Simulation summary

| Compound | System | Method | Remark | Result |
|---|---|---|---|---|
| H-covered Si(110) | reaction SiHCl3(g) + H* → SiHCl2* + HCl(g) (exchange with a surface group; the two bonds swap partners) at a surface Si atom, 1.25 nm² cell | transition-state theory on HSE06-D3(BJ)//r2SCAN+rVV10 | not checked against measurements | log10 of the rate constant of crossing the barrier in s⁻¹ (from the adsorbed state, 800 °C) 1.5; log10 of the rate constant of crossing the barrier in s⁻¹ (from the adsorbed state, 1000 °C) 3.3 |
| Si(001)-(2×1):H surface, apart from the reacting sites | reaction GeH3* + H* → GeH2* + H2(g) (elimination from an adsorbed fragment; the group's H leaves with the other site's H) at neighbouring atoms of two dimers in one row (Ge-GeH3 and Ge-H), surface cell area 2.36 nm² | transition-state theory on HSE06-D3(BJ)//r2SCAN+rVV10 | not checked against measurements | log10 of the rate constant of crossing the barrier in s⁻¹ (400 °C) -1.6; log10 of the rate constant of crossing the barrier in s⁻¹ (600 °C) 2.1; log10 of the rate constant of crossing the barrier in s⁻¹ (800 °C) 4.5; log10 of the rate constant of crossing the barrier in s⁻¹ (1000 °C) 6.2 |
| amorphous SiO2 (4.1 OH/nm²) | etch step (*O)2SiF(OH) + HF(g) + HF(g) → (*O)SiF2(OH) + *OH + HF(g) (HF breaking the Si-O back bond, with a second HF as the proton's relay), initial first coordination shell of one Si: F at 1.59 Å and O at 1.59, 1.61, 1.63 Å, in-plane cell area 1.45 nm² | transition-state theory on rev-vdW-DF2//r2SCAN+rVV10 | r2SCAN+rVV10 missed its lab check on barriers; one patch of a glass that a learned potential made; one site of one small amorphous model; the reference surface relaxed to a lower form; the surface is metastable, as it has a lower form | log10 of the rate constant of crossing the barrier in s⁻¹ (from the adsorbed state, 25 °C) -1.6; log10 of the rate constant of crossing the barrier in s⁻¹ (from the adsorbed state, 250 °C) 3.9; log10 of the rate constant of crossing the barrier in s⁻¹ (from the adsorbed state, 600 °C) 6.8 |